First-principles data

orthorhombic SnMn2Cs2GeF6 [No. 20] by r²SCANh -> formation energy -2.35 eV per atom